Calculated properties

GGA-PBEsol run on Cu₂InAlTe₄ (space group I-4) finished: lowest optical-branch frequency at the BZ center (negative for an imaginary mode) = 52.23 cm-1
r2SCAN+D3(BJ) run on In₄Ga₄SeTe₇ (space group Pm), Si dopant on a Ga site (SiGa) (site 2 of 4), 1 out of 8 finished: lattice parameter a = 7.147 Å, b-axis lattice constant = 4.187 Å, lattice constant c = 17.32 Å, avg. dopant–NN distance (4 neighbors) = 2.635 Å, change in average atomic volume = -0.177 %
GGA-PBEsol run on K₅NaP₂ (space group P3m1) finished: formation energy per atom = -0.22 eV per atom
r²SCAN run on NaGaO₂ (sodium metagallate) (space group I-42d) finished: calculated widest gap in the density of states around EF = 3.407 eV, calculated electronic gap between occupied and empty levels = 3.407 eV